| Crystal | System | Theory | Remark | net growth per cycle (GPC) of Ir at 200 °C [atoms/nm²] | net growth per cycle (GPC) of Ir at 300 °C [atoms/nm²] |
|---|---|---|---|---|---|
| thermal ALD of Ir on Ir(111) from Ir(acac)(CO)2, then CH3CH2I, then H2 | doses: 10 Pa for 2 s then 100 Pa for 10 s then 100 Pa for 10 s, with 5 s purges, acac: acetylacetonate | a mean-field microkinetic model on rev-vdW-DF2 (worse than guessing on published processes) | this model missed its lab check; the model has no sink for the precursor's carbon, so any that stays limits growth; by-products leave only because the model's crowding weakens their binding; self-limited growth, with solid C favoured | 1.4 | 2.8 |